FeMnPtTi [F-43m] by rVV10 -> density of states within about 0.2 eV of the Fermi level 0.507 states/eV per atom, mean Fermi velocity 2.931 10⁵ m/s, spin polarisation near the Fermi level 45.57 %, shear modulus (Hill average) 52.24 GPa, Young's modulus (Hill average) 142.4 GPa, elastic constant C11 208.2 GPa
MnSn₂Te₄ [R-3m] by vdW-DF-cx -> density of states within about 0.2 eV of the Fermi level 0.433 states/eV per atom, spin polarisation near the Fermi level 41.63 %, largest spin moment on one atom 4.048 μB